DFT results

According to DFT-PBE, a neutral hydrogen interstitial defect in indium monoantimonide (32-atom cell) has a greatest distance moved by any host atom of 0.515 Å.